{"compound": "bare Rh(111) slab", "system": "surface Rh atom (bonded to 9 Rh, and to 2 C of the adsorbate; 0.2 Å above the adsorbate-free surface's top heavy atom) beside the adsorbed product of the step Cu(acac)2 → Cu(acac)* + acac*, adsorbate coverage of 1.01 per nm²", "method": "RPBE ΔSCF on r²SCAN+rVV10 geometries", "remark": "its lab check passed, but had no case like this; the product may have lower forms", "Rh 3d5/2 binding energy (referenced to the Fermi level, calibrated to one measured line) [eV]": 307.07, "XPS chemical shift of Rh 3d5/2 from the substrate component [eV]": -0.15}